According to r2SCAN+SOC, Ti5Ta (P-62m) (+2.4% uniaxial strain along [0001]) has a density of states within about 0.2 eV of the Fermi level of 1.376 states/eV per atom, an energy relative to the unstrained cell of 5.452 meV/atom and a uniaxial stress, positive in tension of 3.973 GPa.

According to DFT-r2SCAN, trinickel aluminide (Cmmm, no. 65) has a density of states within about 0.2 eV of the Fermi level of 0.812 states/eV per atom, a shear modulus (Hill average) of 72.01 GPa, a Young's modulus (Hill average) of 193.0 GPa, an energy relative to the Pm-3m structure of 87.62 meV/atom, a Poisson's ratio (Hill average) of 0.340 and a longitudinal speed of sound in a polycrystal of 6.229 km/s. Measurements on Ni3Al (L1_2, Pm-3m) find a shear modulus of 77.8 GPa. Measurements on Ni3Al (γ', Pm-3m) find a Young's modulus of 201 GPa (polycrystalline average) and a Poisson's ratio of 0.308 (polycrystalline average).

At the MS0 level, MgYRh2Ga2 (P-3m1) shows a density of states within about 0.2 eV of the Fermi level of 0.317 states/eV per atom.

At the DFT-r2SCAN level, YGe2 (C2/m) shows a density of states within about 0.2 eV of the Fermi level of 0.411 states/eV per atom and an energy relative to the AlB2 type structure of -50.62 meV/atom.

At the PBEsol+SOC level, AgPdSn (F-43m) shows a density of states within about 0.2 eV of the Fermi level of 0.441 states/eV per atom and a mean Fermi velocity of 9.983 10⁵ m/s.

According to DFT-r2SCAN, La2Pt4InPb3 (P-4m2, no. 115) has a density of states within about 0.2 eV of the Fermi level of 0.525 states/eV per atom.

According to DFT-PBEsol, BaCuZnAl (R3m, no. 160) has a density of states within about 0.2 eV of the Fermi level of 0.583 states/eV per atom and a mean Fermi velocity of 4.623 10⁵ m/s.

At the DFT-HSE06 level, AuIn2 (I4/mcm, no. 140) shows a density of states within about 0.2 eV of the Fermi level of 0.297 states/eV per atom.

At the DFT-HSE06 level, Nb6MnMg (Pm-3, no. 200) (using the Nb6MnAl cell parameters) (remark: doubtful) shows a density of states within about 0.2 eV of the Fermi level of 0.456 states/eV per atom.

According to DFT-HSE06, Mg4Rh2IrAu (R-3m, no. 166) has a density of states within about 0.2 eV of the Fermi level of 0.295 states/eV per atom.

At the PBEsol+D3 level, arsenic monosulfide (P63mc, no. 186) shows a density of states within about 0.2 eV of the Fermi level of 0.833 states/eV per atom and a mean Fermi velocity of 3.668 10⁵ m/s.

At the N12 level, Fe6GaGe (P-6m2) shows a density of states within about 0.2 eV of the Fermi level of 0.699 states/eV per atom, a spin polarisation near the Fermi level of -15.83 % and a largest spin moment on one atom of 2.082 μB.

At the DFT-r2SCAN level, zirconium diselenide (R3m, no. 160) (using the MoSe2 cell parameters) shows a density of states within about 0.2 eV of the Fermi level of 0.276 states/eV per atom and a mean Fermi velocity of 2.669 10⁵ m/s.

According to LDA+SOC, ZrNbV2Ge2 (P4mm, no. 99) has a density of states within about 0.2 eV of the Fermi level of 0.469 states/eV per atom.

At the vdW-DF3-opt1 level, HfZr2STe5 (Cm) (+1% biaxial strain in the (001) plane, other dimensions held) shows a density of states within about 0.2 eV of the Fermi level of 0.230 states/eV per atom.

At the optPBE-vdW level, BaPdAuGa (R3m, no. 160) (using the BaPdCuGa cell parameters) shows a density of states within about 0.2 eV of the Fermi level of 0.531 states/eV per atom and a mean Fermi velocity of 5.632 10⁵ m/s.

According to DFT-r2SCAN, Y2Al3 (Cmcm, no. 63) (using the Y2Ga3 cell parameters) has a density of states within about 0.2 eV of the Fermi level of 0.634 states/eV per atom, a shear modulus (Hill average) of 47.41 GPa, a Young's modulus (Hill average) of 120.2 GPa, a Poisson's ratio (Hill average) of 0.268, a longitudinal speed of sound in a polycrystal of 6.202 km/s and a transverse speed of sound in a polycrystal of 3.494 km/s.

At the rSCAN level, Mo3Se2S2 (C2/m, no. 12) shows a density of states within about 0.2 eV of the Fermi level of 0.679 states/eV per atom.

At the optB88-vdW level, oxygen (I4/mmm, no. 139) shows a density of states within about 0.2 eV of the Fermi level of 0.423 states/eV per atom and a mean Fermi velocity of 5.193 10⁵ m/s.

At the DFT-r2SCAN level, La3Ru2Ge3 (C2/m, no. 12) (biaxially strained by +2% in the (010) plane, cell otherwise fixed) shows a density of states within about 0.2 eV of the Fermi level of 0.424 states/eV per atom, an energy relative to the unstrained cell of 7.643 meV/atom and a mean in-plane stress, positive in tension of 2.523 GPa.

At the SOGGA11 level, BaAu2AlGa (Pmm2, no. 25) (applied [010]–[001] shear of +1.2%) shows a density of states within about 0.2 eV of the Fermi level of 0.585 states/eV per atom.

According to DFT-r2SCAN, ZrTiCo2 (Fm-3m) (-1.6% biaxial strain in the (111) plane) has a density of states within about 0.2 eV of the Fermi level of 0.595 states/eV per atom, a mean Fermi velocity of 3.462 10⁵ m/s, a spin polarisation near the Fermi level of 55.90 %, a largest spin moment on one atom of 1.411 μB, an energy relative to the unstrained cell of 6.008 meV/atom and a mean in-plane stress, positive in tension of -3.798 GPa.

According to LAK, LaPtPb2Si (I4mm, no. 107) (uniaxial strain ∥ [110]: +2.4%) has a density of states within about 0.2 eV of the Fermi level of 0.271 states/eV per atom.

According to DFT-HSE06, C11b niobium disilicide has a density of states within about 0.2 eV of the Fermi level of 0.237 states/eV per atom and a mean Fermi velocity of 8.796 10⁵ m/s.